{"compound": "hexagonal CoNiSi", "space_group": "P6_3/mmc", "system": "with the lattice vectors of CoPdSi", "method": "DFT-r2SCAN", "avg. NN distance rNN [angstrom]": 2.411, "average distance from the Ni site to its 14 nearest neighbors [angstrom]": 2.659}
{"compound": "tetragonal Sr2Pt4AgAs3", "space_group": "P-4m2", "system": "with the lattice vectors of Sr2Pt4AgSb3", "method": "DFT-r2SCAN", "avg. NN distance rNN [angstrom]": 2.793, "avg. 1NN shell distance (As site) [angstrom]": 2.660}
{"compound": "hexagonal ScBiIn2O6", "space_group": "P-6m2", "system": "with the lattice vectors of YBiIn2O6", "method": "DFT-HSE06", "avg. NN distance rNN [angstrom]": 2.172, "average distance from the Sc site to its 6 nearest neighbors [angstrom]": 2.283}
{"compound": "rhombohedral RbPrS2", "space_group": "R-3m", "system": "+1.5% biaxial (0001) strain at constant perpendicular cell length", "method": "DFT-PBEsol", "avg. NN distance rNN [angstrom]": 2.967, "minimum first-shell coordination distance d_min of Pr [angstrom]": 2.836, "longest Pr–X distance (X = first-shell neighbor) [angstrom]": 2.836}
{"compound": "tetragonal strontium orthostannate (Sr2SnO4)", "space_group": "P4_2/ncm", "system": "+3.6% biaxial (001) strain at constant perpendicular cell length", "method": "DFT-r2SCAN", "avg. NN distance rNN [angstrom]": 2.199, "minimum first-shell coordination distance d_min of O [angstrom]": 2.059, "longest O–X distance (X = first-shell neighbor) [angstrom]": 2.146}
{"compound": "hexagonal Nb6CuP2", "space_group": "P-62m", "system": "with the lattice vectors of Zr6CuP2", "method": "DFT-PBEsol", "avg. NN distance rNN [angstrom]": 2.704, "avg. 1NN shell distance (Nb site) [angstrom]": 3.006}
{"compound": "monoclinic Ti4CoAl3", "space_group": "Cm", "system": "+1% biaxial (001) strain at constant perpendicular cell length", "method": "DFT-r2SCAN", "avg. NN distance rNN [angstrom]": 2.626, "minimum first-shell coordination distance d_min of Al [angstrom]": 2.564, "longest Al–X distance (X = first-shell neighbor) [angstrom]": 3.251}
{"compound": "orthorhombic vanadium monotelluride (VTe)", "space_group": "Cmcm", "system": "+2% biaxial (001) strain at constant perpendicular cell length", "method": "DFT-PBEsol", "avg. NN distance rNN [angstrom]": 2.776, "minimum first-shell coordination distance d_min of V [angstrom]": 2.742, "longest V–X distance (X = first-shell neighbor) [angstrom]": 2.814}
{"compound": "GeTeSe", "space_group": "P-3m1", "system": "on the lattice of PtTeSe", "method": "r²SCAN+rVV10", "avg. NN distance rNN [angstrom]": 2.721, "average distance from the Ge site to its 6 nearest neighbors [angstrom]": 2.735}
{"compound": "tetragonal Nb4VCo5", "space_group": "P4/mmm", "system": "with the lattice vectors of Nb4VRh5", "method": "DFT-r2SCAN", "avg. NN distance rNN [angstrom]": 2.683, "average distance from the Co site to its 12 nearest neighbors [angstrom]": 2.782}
{"compound": "tetragonal Au2In4Sn", "space_group": "I4mm", "system": "-3.6% strain along the [001] axis, no transverse cell relaxation", "method": "DFT-r2SCAN", "avg. NN distance rNN [angstrom]": 3.006, "minimum first-shell coordination distance d_min of In [angstrom]": 2.952, "longest In–X distance (X = first-shell neighbor) [angstrom]": 3.679}
{"compound": "tetragonal Cs2PbF2Br4", "space_group": "I4/mmm", "system": "with the lattice vectors of Cs2PbF2Cl4", "method": "DFT-HSE06", "avg. NN distance rNN [angstrom]": 2.698, "avg. 1NN shell distance (Br site) [angstrom]": 2.647}
{"compound": "TiSnO4", "space_group": "P212121", "system": "on the lattice of TiVO4", "method": "DFT-PBEsol", "remark": "doubtful: the cells may differ in a second way, such as a distortion that only some of them made, so their differences needn't come from the stated change", "avg. NN distance rNN [angstrom]": 1.907, "average distance from the Sn site to its 6 nearest neighbors [angstrom]": 2.033}
{"compound": "trigonal AlSnTe3", "space_group": "P-31m", "system": "with the lattice vectors of AlGeTe3", "method": "r²SCAN+D3(BJ)", "avg. NN distance rNN [angstrom]": 2.735, "average distance from the Sn site to its 4 nearest neighbors [angstrom]": 2.718}
{"compound": "cubic Cd4Te3Se", "space_group": "P-43m", "system": "+1.6% biaxial (001) strain at constant perpendicular cell length", "method": "DFT-r2SCAN", "avg. NN distance rNN [angstrom]": 2.776, "minimum first-shell coordination distance d_min of Se [angstrom]": 2.726, "longest Se–X distance (X = first-shell neighbor) [angstrom]": 2.726}
{"compound": "tetragonal HgSnBi", "space_group": "I4mm", "system": "with the lattice vectors of InSnBi", "method": "DFT-PBEsol", "avg. NN distance rNN [angstrom]": 3.262, "average distance from the Hg site to its 12 nearest neighbors [angstrom]": 3.383}
{"compound": "hexagonal ZrMn6GaPb5", "space_group": "P-6m2", "system": "with the lattice vectors of ZrMn6GaGe5", "method": "DFT-PBEsol", "avg. NN distance rNN [angstrom]": 2.502, "avg. 1NN shell distance (Pb site) [angstrom]": 2.557}
{"compound": "Cs2AgAuSe2", "space_group": "P-6m2", "system": "on the lattice of Cs2AgAuTe2", "method": "DFT-PBEsol", "avg. NN distance rNN [angstrom]": 3.116, "average distance from the Se site to its 3 nearest neighbors [angstrom]": 2.730}
{"compound": "Ga2AsSb", "space_group": "P3m1", "system": "on the lattice of Ga2PSb", "method": "DFT-PBEsol", "avg. NN distance rNN [angstrom]": 2.467, "average distance from the As site to its 4 nearest neighbors [angstrom]": 2.453}
{"compound": "hexagonal Li2NbVS4", "space_group": "P-6m2", "system": "with the lattice vectors of Li2NbVSe4", "method": "DFT-PBEsol", "avg. NN distance rNN [angstrom]": 2.536, "average distance from the S site to its 6 nearest neighbors [angstrom]": 2.596}
{"compound": "hexagonal Ti5Al3C", "space_group": "P6_3/mcm", "system": "with the lattice vectors of Zr5Al3C", "method": "DFT-r2SCAN", "avg. NN distance rNN [angstrom]": 2.570, "avg. 1NN shell distance (Ti site) [angstrom]": 2.692}
{"compound": "trigonal RbMnVF6", "space_group": "P312", "system": "with the lattice vectors of KMnVF6", "method": "DFT-r2SCAN", "avg. NN distance rNN [angstrom]": 2.045, "average distance from the Rb site to its 6 nearest neighbors [angstrom]": 2.686}
{"compound": "cubic Mg2GeSe4", "space_group": "Fd-3m", "system": "+1.5% biaxial (001) strain at constant perpendicular cell length", "method": "DFT-r2SCAN", "avg. NN distance rNN [angstrom]": 2.510, "minimum first-shell coordination distance d_min of Mg [angstrom]": 2.703, "longest Mg–X distance (X = first-shell neighbor) [angstrom]": 2.724}
{"compound": "HgMn6Te7", "space_group": "I-4m2", "system": "on the lattice of HgZn6Te7", "method": "DFT-r2SCAN", "avg. NN distance rNN [angstrom]": 2.668, "average distance from the Mn site to its 4 nearest neighbors [angstrom]": 2.665}
{"compound": "monoclinic TiNbSi4", "space_group": "C2/m", "system": "+3% biaxial (001) strain at constant perpendicular cell length", "method": "DFT-r2SCAN", "avg. NN distance rNN [angstrom]": 2.528, "minimum first-shell coordination distance d_min of Ti [angstrom]": 2.640, "longest Ti–X distance (X = first-shell neighbor) [angstrom]": 2.944}
{"compound": "wolframite-type InVO4", "space_group": "P2/c", "system": "+2% biaxial strain in the (100) plane, other dimensions held", "method": "DFT-r2SCAN", "avg. NN distance rNN [angstrom]": 1.852, "minimum first-shell coordination distance d_min of In [angstrom]": 2.111, "longest In–X distance (X = first-shell neighbor) [angstrom]": 2.342}
{"compound": "trigonal MgCdSe2", "space_group": "P3m1", "system": "with the lattice vectors of MgZnSe2", "method": "DFT-PBEsol", "avg. NN distance rNN [angstrom]": 2.491, "average distance from the Cd site to its 4 nearest neighbors [angstrom]": 2.543}
{"compound": "orthorhombic Pb3SiSe", "space_group": "Imma", "system": "with the lattice vectors of Ba3SiSe", "method": "DFT-r2SCAN", "avg. NN distance rNN [angstrom]": 2.985, "avg. 1NN shell distance (Pb site) [angstrom]": 3.221}
{"compound": "cubic AuRh7", "space_group": "Fm-3m", "system": "+2.4% strain along the [110] axis, no transverse cell relaxation", "method": "DFT-r2SCAN", "avg. NN distance rNN [angstrom]": 2.716, "minimum first-shell coordination distance d_min of Rh [angstrom]": 2.716, "longest Rh–X distance (X = first-shell neighbor) [angstrom]": 2.781}
{"compound": "monoclinic MgGa2HfN4", "space_group": "P2/m", "system": "with the lattice vectors of MgSc2HfN4", "method": "DFT-r2SCAN", "avg. NN distance rNN [angstrom]": 2.200, "average distance from the Ga site to its 6 nearest neighbors [angstrom]": 2.221}
{"compound": "orthorhombic MnFe3Ni8", "space_group": "Fmmm", "system": "shear strain of +3% between the [001] and [010] directions", "method": "DFT-PBEsol", "avg. NN distance rNN [angstrom]": 2.432, "minimum first-shell coordination distance d_min of Mn [angstrom]": 2.459, "longest Mn–X distance (X = first-shell neighbor) [angstrom]": 2.564}
{"compound": "monoclinic Pb2Sn2AsSb3", "space_group": "C2", "system": "with the lattice vectors of Cd2Sn2AsSb3", "method": "DFT-r2SCAN", "avg. NN distance rNN [angstrom]": 2.803, "average distance from the Pb site to its 4 nearest neighbors [angstrom]": 3.144}